Simulation summary

Q: What does RPBE on rescaled rev-vdW-DF2 geometries give for near-surface N out-diffusion in Ru(0001) (the most weakly bound atom of an adsorbed layer of 10.5 N atoms/nm² (6 per cell), with the others left on the surface, from its most stable site up to 2.15 Å deep to that on the surface) (remark: not checked against measurements)?
A: The overall activation barrier E_a (not ZPE-corrected) is 1.20 eV.

Task: estimate the optB88-vdW//rev-vdW-DF2 result for CH3C(a) → CH3(a) + C(a), NiSi(111), Ni/Si termination (remark: not checked against measurements; the surface itself rearranges).
Answer: energy of reaction with all species adsorbed separately -0.06 eV

Task: estimate the RPBE//rev-vdW-DF2 result for CH2OH* → HCHO* + H* on Mo(110).
Answer: barrier height from the adsorbed reactant to the transition state 0.65 eV

Task: estimate the r²SCAN+rVV10 result for the 180° wall between polar domains on the (11-20) plane of wurtzite CuBr (the armchair inversion boundary, at -3% biaxial strain across the polar axis) (remark: not checked against measurements; a lower form on the path isn't counted).
Answer: γ_DW -16 mJ/m²